DFT results

Compound	Case	Functional	Minimum S–Ir separation [Å]	Minimum S-S distance [Å]	Bader charge qB of the S impurity [e]	Additional expansion perpendicular to the boundary plane vs. the clean boundary [Å]
sulfur at the symmetric [1-10] tilt boundary Σ3 (112) of fcc iridium	substituting for Ir, 5.52 solute atoms per nm²	r²SCAN	2.29	2.72	-0.19	0.16